Simulation summary

When a neutral La-on-Ba antisite in Ba2LaRuO6 (space group P-1) (30-atom cell) is calculated with DFT (r2SCAN) (remark: not the ground state), the mean outward shift of the defect site's first shell of neighbours is -0.084 Å and the largest shift of a host atom is 0.330 Å.
We ran hybrid DFT (HSE06) on Sr2CuF8 (space group C2/m) and found that its onset of strong absorption (10 per μm) is 1.950 eV, its reflectance at 589 nm is 16.84 %, its refractive index at 589 nm is 2.059, its extinction coefficient at 589 nm is 0.739, its refractive index at 193 nm is 1.030 and its extinction coefficient at 193 nm is 0.007.
When the point defect Si_As in monoclinic AlIn₄P₃As₂ (space group Cm, monoclinic) (1 in 6) is calculated with hybrid DFT (HSE06), the calculated widest gap near the Fermi level is 1.099 eV and the calculated gap between filled and empty levels is 0.000 eV.
When the point defect In_Al in tetragonal Al (aluminum) (space group I4/mmm, tetragonal) (1 in 36) is calculated with DFT (PBEsol), the density of states within about 0.4 eV of the Fermi level is 0.390 states/eV per atom.
We ran DFT-LDA on the (110) face of cubic Na₂KP (space group Fm-3m, cubic) (12.7 Å film) (remark: doubtful: it includes the strain energy of another functional's geometry) and found that its surface energy is 0.6 J/m².
We ran r2SCAN+rVV10 on orthorhombic Al₈Rh₂Fe (space group Immm, orthorhombic) (remark: not the ground state) and found that its magnetic moment is 0.1 μB per atom.
We ran rVV10 on a 2D form of monoclinic InSbS (space group C2/m, monoclinic) (1 layer) and found that its ionization energy is 5.5 eV.
When the point defect As_N in hexagonal Ti₃GeN₂ (space group P6₃/mmc, hexagonal) (1 in 16) is calculated with hybrid DFT (HSE06), the substitution energy is 5.2 eV.
When the point defect Va_Al⁰ (site 4 of 4) in monoclinic Al₄Ga₂N₃P₃ (space group Cm, monoclinic) (48-atom cell) is calculated with hybrid DFT (HSE06), the calculated widest gap near the Fermi level is 1.288 eV and the calculated gap between filled and empty levels is 0.000 eV.
When the point defect I_Te (site 2 of 2) in trigonal W₂S₂SeTe (space group P3m1, trigonal) (1 in 6) is calculated with DFT (PBEsol) (remark: doubtful: it includes the strain energy of another functional's geometry), the substitution energy is 0.8 eV.
When a neutral Al-on-P antisite (site 3 of 4) in Ga3AlN2P2 (space group P1) (32-atom cell) is calculated with hybrid DFT (HSE06), the calculated gap between filled and empty levels is 0.000 eV.
We ran DFT (r2SCAN) on trigonal Sn₂Zr₃HfN₂ (space group P3m1, trigonal) and found that its lattice constant a is 3.296 Å and its lattice constant c is 14.61 Å.